Computed values

Crystal, System, Theory, Remark, Result
OH-covered a-SiO₂ with 4.1 OH sites per nm², "reaction (O)2SiHCl* + H2O → (O)2SiH(OH)* + HCl (co-reactant's ligand exchange; following O-H* + SiHCl3 → O-SiHCl2* + HCl and then O-H* + O-SiHCl2* → (O)2SiHCl* + HCl; the grafted Si is bonded to two O of the surface), 1.45 nm² cell", r2SCAN+rVV10, this method missed its lab check on barriers; one patch of a glass that a learned potential made; the saddle may be that of another motion, activation barrier (from the adsorbed state) 0.79 eV; transition-state energy (relative to the separated reactants) 0.20 eV; reverse barrier (from the adsorbed products) 0.73 eV
clean Si(001)-(2×1) with rebonded SB steps, "reaction C2H2(g) → C2H2* (addition to dangling bonds; one C atom bonds to each site) at two neighbouring rebonded atoms at a step's foot (bare Si and bare Si), 4.73 nm² cell", RPBE//r2SCAN+rVV10, "r2SCAN+rVV10 missed its lab check on barriers; a barrierless path may exist; a higher saddle may lie on the way; a lower path may exist; a structure isn't fully relaxed; its electronic state is in doubt; the saddle may be that of another motion; the steps were kept buckled, though a level form with spins is lower in some methods; the surface has already gained unpaired spins", activation barrier (from the adsorbed state) 2.09 eV
otherwise clean Si₀.₅Ge₀.₅(001)-2×1 with its in-plane lattice constant fixed to that of Si (strain −2.0%), "reaction GaCH3* → Ga* + CH3* (decomposition of an adsorbed fragment; the group's CH3 moves to a surface Ge atom that is two bonds from its site) bridging the two atoms of one dimer (Si and Si), 2.36 nm² cell", RPBE//r2SCAN+rVV10, r2SCAN+rVV10 missed its lab check on barriers; one random arrangement of the alloy; the surface rearranged as it relaxed, activation barrier (from the start of the path) 1.02 eV; reverse barrier 1.49 eV
otherwise clean Ge(001)-2×1, "reaction AsH* → As* + H* (decomposition of an adsorbed fragment; the group's H moves to a surface Ge atom that is two bonds from its site) bridging the two atoms of one dimer (Ge and Ge), 2.56 nm² cell", rev-vdW-DF2//r2SCAN+rVV10, r2SCAN+rVV10 missed its lab check on barriers, activation barrier 1.02 eV; reverse barrier 0.53 eV
"β-Si₃N₄(0001), surface coverage 6.0 NH₂ nm⁻² and 6.0 NH nm⁻²", "reaction N-SiH(NMe2)2* + NH2 → N-SiH(NH2)(NMe2)* + NMe2 (ligand's substitution by a radical; following N-H* + SiH(NMe2)3 → N-SiH(NMe2)2* + HNMe2; the grafted Si is bonded to one NH of the surface), 1.50 nm² cell", r2SCAN+rVV10, not checked against measurements; a barrierless path may exist; an electron probably moves on adsorption; the surface has already gained unpaired spins, activation barrier (from the adsorbed state) 0.51 eV
"hydroxylated bixbyite In2O3(111), with 3.4 bridging OH per nm²", "reaction O-H* + WF6 → O-WF5* + HF (first ligand exchange), 1.78 nm² cell", r2SCAN+rVV10, this method missed its lab check on barriers; other bonds change too, "activation barrier (from the adsorbed state) 0.93 eV; transition-state energy (relative to the separated reactants) -1.37 eV; reverse barrier (from the adsorbed products) 0.71 eV; overall barrier (largest rise from any state to a later one, desorption included) 1.26 eV"